Computed values

| crystal | space group | case | method | remark | result |
|---|---|---|---|---|---|
| CoTi3N | Pm-3m | - | r²SCAN | - | calculated energy gap 0.00 eV |
| Mn7V8LiK16H48 | R3m | - | r²SCAN+rVV10 | - | atomic volume 12.7 Å³ per atom |
| NbCr2N2 | P-3 | - | r²SCAN+rVV10 | - | atomic volume 11.3 Å³ per atom |
| Pt2Mg2H | Cmce | (001) face | PBEsol | - | surface energy 1.23 J m-2 |
| Ni3Mo2N4 | R-3m | - | r²SCAN | - | ΔE_f -0.17 eV atom⁻¹ |
| TiO4S | I-4 | - | r²SCAN+U+rVV10 | - | ΔE_f -2.20 eV atom⁻¹ |
| Ti2Ga2N | C2/m | - | r²SCAN | - | atomic volume 13.4 Å³ per atom |
| PdFeSb6 | Pn-3 | - | r²SCAN+rVV10 | - | ΔE_f -0.15 eV atom⁻¹ |
| Cu2Eu3Se4 | P-1 | - | HSE06 | - | atomic volume 26.0 Å³ per atom |
| MgHf3Mo | P4/nmm | - | r²SCAN | - | crystal density 10.50 g cm⁻³; energy relative to competing phases 64 meV atom⁻¹; energy of cohesion 5.27 eV atom⁻¹; DOS at E_F 0.82 per eV per atom |
| Tc5Cu6O16 | C2 | - | r²SCAN+U+rVV10 | the magnetic order is undecided | total magnetic moment per atom 0.00 Bohr magnetons per atom |
| Nb2SiO5 | P-1 | - | r²SCAN+rVV10 | - | crystal density 5.21 g cm⁻³; energy relative to competing phases 1 meV atom⁻¹; energy of cohesion 6.85 eV atom⁻¹ |
| VNbO4F2 | P21/c | - | r²SCAN | - | total magnetic moment per atom 0.00 Bohr magnetons per atom |
| GaCo3 | P4/mmm | (102) face | r²SCAN | - | vacuum work function 4.80 eV |
| MoOsScZnBa4O12 | Pmmn | - | r²SCAN+U+rVV10 | - | atomic volume 13.3 Å³ per atom |
| CdCu3SbS5 | Pmn21 | - | r²SCAN+rVV10 | - | total magnetic moment per atom 0.00 Bohr magnetons per atom |
| VLi2F6 | P42/mnm | - | r²SCAN+U | the magnetic order is undecided | maximum local magnetic moment 0.78 μB; μ_0M_s 0.13 T; energy by which FM order is favored over the best competing order 0.0 meV per magnetic atom |
| GaSi | P-1 | - | r²SCAN | - | crystal density 4.08 g cm⁻³; energy relative to competing phases 25 meV atom⁻¹; energy of cohesion 3.73 eV atom⁻¹; DOS at E_F 0.12 per eV per atom |
| TiInO3 | P21/c | - | r²SCAN+U | - | atomic volume 13.6 Å³ per atom |
| ZnScO2 | Pc | - | r²SCAN | - | atomic volume 12.5 Å³ per atom |
| PtZnO2 | P42/mmc | - | r²SCAN | - | atomic volume 12.5 Å³ per atom |
| Al6Ge | P-4m2 | - | r²SCAN | - | total magnetic moment per atom 0.00 Bohr magnetons per atom |
| ordered Zr0.5Ti0.5CrGe | Pmc21 | (102) face | r²SCAN | - | surface energy 1.64 J m-2 |
| CuFeO(OH)2F | P21/m | - | r²SCAN+U+rVV10 | - | atomic volume 9.3 Å³ per atom |